DFT results

When a surface O atom (bonded to Si, and to C of the adsorbate; 2.2 Å below the adsorbate-free surface's top heavy atom) beside reacted benzaldehyde (inserted into a surface Si-O bond) on amorphous SiO2 with 4.1 OH per nm² (coverage 0.69 per nm²) is calculated with r2SCAN ΔSCF on r2SCAN+rVV10 geometries (remark: its lab check passed, but had no case like this; one small patch, and a learned potential made the glass; the surface is metastable, as it has a lower form; other products may be lower), the binding energy E$_{b}$ of the oxygen 1s level with respect to the vacuum level of the surface without adsorbates (calibrated to one measured line) is 538.12 eV, the XPS chemical shift of O 1s from the substrate component is -0.09 eV, the initial-state component of the O 1s binding energy shift with respect to the substrate line is 0.21 eV and the O 1s final-state shift vs. the substrate line is -0.30 eV.